Within r2SCAN, the vacancy–Be complex (V_O–Be_Ga) in beta-gallium oxide (space group C2/m) (charge-state-specific ground-state geometry) (remark: not checked against measurements) is found to have a charge-state +1 relaxation volume, Fermi level pinned to the valence band edge of -5.0 Å3, a V_rel (q = +1, E_F = CBM) of 2.2 Å3, a strain derivative of the defect formation energy, dE_f/dε, for biaxial tension in the (001) plane, q = +1, E_F at the VBM of 164 meV/% and a formation energy strain slope, uniaxial tension ∥ [100], q = +1, E_F − E_VBM = 0 of 75 meV/%.

Within optB86b-vdW on r2SCAN geometries, K diffusion by exchange with a vacancy in rhodium aluminide (space group Pm-3m) (substitutional on the Rh site, paired with V_Rh) (remark: the same calculation in r2SCAN missed its lab check; may not be converged with the cell's size; an upper bound) is found to have an activation energy for diffusion with a frozen-in vacancy concentration of 2.91 eV.

Within LAK on r2SCAN geometries, an O atom (bonded to 1 Ga and 2 Zn at 1.81 to 1.98 Å) (the lower in coupling of 2 such) in amorphous GaZnO_x (Ga/Zn = 1/2) (pristine, quenched model 4) (remark: such values missed their lab check; a learned potential made the glass) is found to have a ¹⁷O quadrupolar coupling constant C_Q of 4.34 MHz.

a shorted capacitor of tetragonal (P4mm) PbTiO3 (001) between Cu(001) electrodes (16 cation planes thick, ending in TiO2 below and PbO above, fcc Cu strained to fit the film, abrupt single-domain model, polarized toward the top interface) was studied in RPBE on r2SCAN+rVV10 geometries (remark: the same calculation in HSE06 missed its lab check; the electrode is strained by up to 8.7%; a band edge is near the Fermi level in r2SCAN+rVV10, so carriers may spill into the film), where its electron barrier Φ_e at the interface with negative bound polarization charge equals 0.86 eV, its electron barrier height for polarization directed toward the interface equals 0.15 eV, its hole Schottky barrier height with polarization pointing away from the interface equals 0.90 eV and its hole barrier height for polarization directed toward the interface equals 1.61 eV.